Formula & Case & Theory & Remark & Adsorption energy E$_{ads}$ (negative = exothermic) [eV] \\
\hline
bis(N,N'-diisopropylacetamidinato)cobalt adsorbed on α-cristobalite SiO2(101) with 4.9 single silanols per nm² & coverage 0.61 per nm², intact & r2SCAN+rVV10 & this method missed its lab check & -1.23 \\